Calculations on a surface Al atom (bonded to 3 N, and to W of the adsorbate; 0.1 Å above the adsorbate-free surface's top heavy atom) beside reacted W(CO)6 (split into C6O5W (on Al and N) and O (on Al)) on clean (10-10)-oriented AlN surface (coverage = 1.08/nm2) with PBEsol ΔSCF on r2SCAN+rVV10 geometries (remark: its lab check passed, but had no case like this; other products may be lower) yield an Al 2p3/2 chemical shift referenced to the substrate's own Al 2p3/2 line of 1.09 eV. Calculations on an Al atom (bonded to 3 O, and to O of the surface) of intact adsorbed Al(OMe)3 on hydroxylated α-Al₂O₃(0001) surface with 15.3 bridging OH groups per nm² (coverage = 0.73/nm2) with PBEsol ΔSCF on r2SCAN+rVV10 geometries (remark: its lab check passed, but had no case like this) yield an Al 2p3/2 chemical shift referenced to the substrate's own Al 2p3/2 line of 0.91 eV.